First-principles data

- monoclinic Al<sub>2</sub>InSc<sub>3</sub>N<sub>6</sub> in Cm, no. 8, +1.5% biaxial strain parallel to (001), zero out-of-plane strain: PBEsol lowest optical phonon frequency at Γ (imaginary shown as negative) 127.4 cm⁻¹
- hexagonal HfLa<sub>2</sub>N<sub>2</sub>S<sub>2</sub> in P-6m2, no. 187: PET-MAD-S 1.6 (machine-learned potential) lowest optical phonon frequency at Γ (imaginary shown as negative) 28.50 cm⁻¹
- Sb<sub>2</sub>Se<sub>2</sub>Te, 2D sheet, strained +3% along both in-plane axes: MACE-MPA-0 (machine-learned potential) lowest optical phonon frequency at Γ (imaginary shown as negative) 42.56 cm⁻¹
- In4AlAsSb4 in P4mm: PET-OMAD-S (machine-learned potential) lowest optical phonon frequency at Γ (imaginary shown as negative) -25.38 cm⁻¹